1. CsLaSn₂O₆ [P4/mmm, No. 123]: r2SCAN meta-GGA (remark: doubtful) harmonic average of the effective mass of holes over crystal directions 2.158 m0
2. Mg4Sn3GeAs8 [P1], +2% uniaxial strain along [001]: r2SCAN meta-GGA harmonic average of the effective mass of holes over crystal directions 0.238 m0, energy difference ΔE with respect to the unstrained lattice 2.112 meV atom⁻¹, stress along the uniaxial loading direction (positive for tension) 1.274 GPa
3. CdI2-type HfSe₂: DFT-LDA harmonic average of the effective mass of holes over crystal directions 0.228 m0
4. C2H6Hg2O6S2 [C2/c], at 6 GPa: DFT-LDA (remark: doubtful) harmonic average of the effective mass of holes over crystal directions 1.810 m0
5. BaCaZr2O6 [Amm2], on the lattice of BaCaTi2O6: DFT (PBEsol) (remark: doubtful) harmonic average of the effective mass of holes over crystal directions 0.723 m0
6. CSe2 [Cmce], at 4 GPa: r2SCAN+rVV10 (remark: doubtful) harmonic average of the effective mass of holes over crystal directions 0.395 m0
7. Ag₄La₃SbO₄S₄ [I4mm, No. 107]: r2SCAN meta-GGA harmonic average of the effective mass of holes over crystal directions 1.130 m0
8. orthorhombic perovskite KNbO₃, at 10 GPa: AM05 (remark: doubtful) harmonic average of the effective mass of holes over crystal directions 1.415 m0